Calculated properties

According to DFT (r2SCAN), P(O) (4-fold site) in M-type lutetium orthotantalate (C2/c, monoclinic) (6.25% P-doped) has a lattice constant a of 7.118 Å, a lattice constant b of 11.02 Å, a lattice constant c of 5.118 Å, a mean distance from the doped site to its nearest neighbour of 2.421 Å and a change in volume per atom of 6.729 %.

At the PET-OMAD-S (machine-learned potential) level, a (11-20)-oriented surface of rhombohedral zirconium boride Zr2B (R3m, rhombohedral) (9.5 Å thick) (remark: doubtful: the cells may differ in a second way, such as a distortion that only some of them made, so their differences needn't come from the stated change) shows a surface energy of 2.06 J/m2.

At the M08-SO level, Sn(S) (site 8 of 8) in trigonal zinc(II) sulfide (P3m1, trigonal) (4.17% Sn-doped) (remark: doubtful: the moment doesn't fit the electron count, so bands are partly filled on this k-mesh) shows a theoretical widest gap near the Fermi level of 0.792 eV, a theoretical gap between filled and empty levels of 0.000 eV, a net spin moment of the cell of 1 μB and a largest spin moment on one atom of 0.341 μB. As measured, undoped ZnS (sphalerite, F-43m) has a band gap of 3.6 eV.

According to r²SCAN+SOC, a (0001) film of Li (about 15 Å thick) has a density of states within about 0.2 eV of the Fermi level of 0.482 states/eV per atom.

According to DFT (r2SCAN), Pd3Cu (Pm-3m) (remark: doubtful) has a mean Fermi velocity of 3.432 10⁵ m/s.

According to MS-B86bl, Sb(S) in hexagonal CSSc2 (P63/mmc, hexagonal) (1/8 substitution) has a density of states within about 0.4 eV of the Fermi level of 0.117 states/eV per atom.

According to vdW-DF-C09, monoclinic ordered Sb2Se0.5Te2.5 (P2/m, monoclinic) has a formation energy of -0.16 eV/atom.

According to PET-OMat-S (machine-learned potential), Mg substituting for Cu in CuInTe2 (Pmn21) (1 in 8) has a substitution energy of -1.13 eV.